crystal & case & theory & remark & result \\
\hline
step [PH(O)$_{2}$F]⁻ + H$_{2}$O → [PH(O)$_{2}$(OH)]⁻ + HF in aqueous medium & solutes in molecular (undissociated) form, 1 M in pure water, implicit solvation only & PBE0-D3(BJ)/SMD//B3LYP-D4 & checked against only a few measurements; the continuum hydrates HF too weakly & ΔG at 25 °C 28.6 kJ mol⁻¹ \\
aqueous reaction HF + H16OSi10 (SMILES O[SiH]1[SiH]2[SiH2][SiH]3[SiH2][SiH]([SiH2]2)[SiH2][SiH]1[SiH2]3) → H17FOSi10 (SMILES O[SiH](F)[SiH]1[SiH2][SiH]2[SiH2][SiH2][SiH2][SiH]([SiH2]2)[SiH2]1) & solutes in molecular (undissociated) form, 1 M in pure water, implicit solvation only & ωB97M-V/SMD//B3LYP-D4 & checked against only a few measurements; the continuum hydrates HF too weakly & ΔG at 25 °C -93.8 kJ mol⁻¹; reaction electronic energy -127.0 kJ mol⁻¹ \\
aqueous process that converts HF + Ga(OH)$_{2}$(OGaF(OH)(H$_{2}$O))(H$_{2}$O) to GaF$_{2}$(OH)(H$_{2}$O) + Ga(OH)$_{3}$(H$_{2}$O) & solutes in molecular (undissociated) form, 1 M in pure water, implicit solvation only & PBE0-D3(BJ)/SMD//B3LYP-D4 & checked against only a few measurements; the continuum hydrates HF too weakly & ΔG at 25 °C 5.8 kJ mol⁻¹ \\
aqueous reaction CH3C(O)OOH + H14F2Si10 (SMILES F[Si]1(F)[SiH]2[SiH2][SiH]3[SiH2][SiH]([SiH2]2)[SiH2][SiH]1[SiH2]3) → CH3COOH + H14F2OSi10 (SMILES F[Si]1(F)O[SiH]2[SiH2][SiH]3[SiH2][SiH]([SiH2]2)[SiH2][SiH]1[SiH2]3) & solutes in molecular (undissociated) form, 1 M in pure water, implicit solvation only & ωB97M-V/C-PCM//B3LYP-D4 & checked against only a few measurements & ΔG at 25 °C -522.6 kJ mol⁻¹ \\